- Rh(111) (Fm-3m)/MoS2(0001) (R3m) interface: r²SCAN+rVV10 (remark: this method failed a lab check: work of separation) W_sep 1.61 J/m^2
- Nb6C5(021) (C2/m)/ZnSe(110) (F-43m) interface: r²SCAN+rVV10 (remark: this method failed a lab check: work of separation) W_sep 1.30 J/m^2
- R-3m Bi(01-12) on Pmc21 AlGaN2(100) [wurtzite (11-20)]: r²SCAN+rVV10 (remark: this method failed a lab check: work of separation) W_sep 0.563 J/m^2
- NiAl(110) (Pm-3m)/RbMnF3(110) (Pm-3m) interface: r²SCAN+rVV10 (remark: this method failed a lab check: work of separation) W_sep 0.956 J/m^2
- Ba3Nb2O8(01-12) (R-3m)/La2O2Se(01-11) (P-3m1) interface: r²SCAN+rVV10 W_sep 0.719 J/m^2, minimum atom–atom distance between film and substrate 2.38 angstrom, interface dipole Δ -0.856 eV
- Au(111) (Fm-3m)/Ba2PbO4(112) (I4/mmm) interface, fit 3: r²SCAN+rVV10 (remark: this method failed a lab check: work of separation) W_sep 0.884 J/m^2
- PrH2(110) (Fm-3m)/BaSrTi2O6(100) (I4mm) [perovskite (110)] interface: r²SCAN+rVV10 (remark: this method failed a lab check: work of separation) W_sep 1.98 J/m^2
- PbTiO3(100) (P4mm)/AlInAs2(112) (P-4m2) [zincblende (110)] interface, fit 2: r²SCAN+rVV10 W_sep 0.938 J/m^2, minimum atom–atom distance between film and substrate 1.81 angstrom, interface dipole Δ -1.05 eV
- ThNi2(10-10) (P6/mmm)/GeO2(100) (P42/mnm) interface: r²SCAN+rVV10 (remark: this method failed a lab check: work of separation) W_sep 2.15 J/m^2
- LaZn(110) (Pm-3m)/GaN(11-20) (P63mc) interface: r²SCAN+rVV10 (remark: this method failed a lab check: work of separation) W_sep 2.03 J/m^2
- Pt(111) (Fm-3m)/Ni(110) (Fm-3m) interface, fit 3: r²SCAN+rVV10 W_sep 4.46 J/m^2, minimum atom–atom distance between film and substrate 2.44 angstrom, contact potential V_c 1.50 eV
- Bi(0001) bonded to Ta-terminated tungsten carbide-type TaN(10−12): r²SCAN+rVV10 W_sep 2.18 J/m^2, W_ad (capped at 2γ_metal) 0.622 J/m^2, contact angle θ 0 °, separation between the metal and substrate slabs 1.92 angstrom
- BaSrTi2O6(110) (I4mm) [perovskite (100)]/BiI3(01-12) (R-3) interface: r²SCAN+rVV10 W_sep 0.473 J/m^2, minimum atom–atom distance between film and substrate 2.42 angstrom, interface dipole Δ -0.934 eV
- LaPd3(111) (Pm-3m)/YPd3(111) (Pm-3m) interface: r²SCAN+rVV10 W_sep 3.24 J/m^2, minimum atom–atom distance between film and substrate 2.92 angstrom, contact potential V_c -0.595 eV
- RbTmO2(10-14) (R-3m)/SrBi2O4(100) (C2/m) interface: r²SCAN+rVV10 W_sep 0.483 J/m^2, minimum atom–atom distance between film and substrate 2.53 angstrom, interface dipole Δ -0.392 eV
- PbS(110) (Fm-3m)/CuGaSe2(101) (I-42d) interface: r²SCAN+rVV10 W_sep 0.653 J/m^2, minimum atom–atom distance between film and substrate 2.28 angstrom, interface dipole Δ -1.08 eV
- Pb(111) bonded to MgF2(101): r²SCAN+rVV10 (remark: this method failed a lab check: a work of adhesion's change between two substrates) W_sep 0.300 J/m^2, W_ad (capped at 2γ_metal) 0.299 J/m^2, contact angle θ 111 °
- Cu(111) (Fm-3m)/Rb2O(111) (Fm-3m) interface: r²SCAN+rVV10 (remark: this method failed a lab check: work of separation) W_sep 0.559 J/m^2
- V3Si(110) (Pm-3n)/V3Ge(110) (Pm-3n) interface, fit 3: r²SCAN+rVV10 W_sep 6.18 J/m^2, minimum atom–atom distance between film and substrate 2.30 angstrom, contact potential V_c 1.13 eV
- RbLuSe2(0001) (R-3m)/BaSnO3(100) (Pm-3m) interface: r²SCAN+rVV10 W_sep 0.718 J/m^2, minimum atom–atom distance between film and substrate 2.90 angstrom, interface dipole Δ -2.98 eV
- LaAlO3(110) (Pm-3m)/CuGaSe2(110) (I-42d) interface: r²SCAN+rVV10 W_sep 1.35 J/m^2, minimum atom–atom distance between film and substrate 1.88 angstrom, interface dipole Δ -1.61 eV
- C2/m CuAl(001) on Cmcm NiB(111): r²SCAN+rVV10 W_sep 2.83 J/m^2, minimum atom–atom distance between film and substrate 2.11 angstrom, contact potential V_c -1.38 eV
- P63/mmc Mg(0001) on Im-3m W(110): r²SCAN+rVV10 W_sep 2.71 J/m^2, minimum atom–atom distance between film and substrate 2.73 angstrom, contact potential V_c -1.14 eV
- LiPd(10-10) (P-6m2)/Cu(111) (Fm-3m) interface: r²SCAN+rVV10 W_sep 3.12 J/m^2, minimum atom–atom distance between film and substrate 2.40 angstrom, contact potential V_c -0.329 eV
- Fm-3m NbC(100) on Pm-3m TiIr3(100): r²SCAN+rVV10 W_sep 3.96 J/m^2, minimum atom–atom distance between film and substrate 2.03 angstrom, contact potential V_c -1.35 eV
- YSi(010) (Cmcm)/Cu2CdSiS4(010) (Pmn21) interface: r²SCAN+rVV10 (remark: this method failed a lab check: work of separation) W_sep 1.25 J/m^2
- Si(100) (Fd-3m)/SrGa4O7(110) (C2/c) interface: r²SCAN+rVV10 W_sep 2.23 J/m^2, minimum atom–atom distance between film and substrate 1.70 angstrom, interface dipole Δ 1.37 eV
- MgI2(0001) (P-3m1)/CaMg2As2(0001) (P-3m1) interface: r²SCAN+rVV10 W_sep 0.269 J/m^2, minimum atom–atom distance between film and substrate 3.15 angstrom, interface dipole Δ -0.784 eV
- LaRh2(110) (Fd-3m)/ZrGeTe4(010) (Cmc21) interface: r²SCAN+rVV10 (remark: this method failed a lab check: work of separation) W_sep 1.68 J/m^2
- Pnma SnSe(100) on R-3m CaGa2As2(10-14): r²SCAN+rVV10 W_sep 0.647 J/m^2, minimum atom–atom distance between film and substrate 2.68 angstrom, interface dipole Δ 0.0465 eV
- R-3m PtCoO2(11-20) on Fm-3m TiN(100): r²SCAN+rVV10 W_sep 2.35 J/m^2, minimum atom–atom distance between film and substrate 1.91 angstrom, contact potential V_c 2.07 eV
- AlF3(01-12) (R-3c)/AlGaN2(010) (Pmc21) [wurtzite (10-10)] interface: r²SCAN+rVV10 W_sep 0.954 J/m^2, minimum atom–atom distance between film and substrate 1.90 angstrom, interface dipole Δ 2.03 eV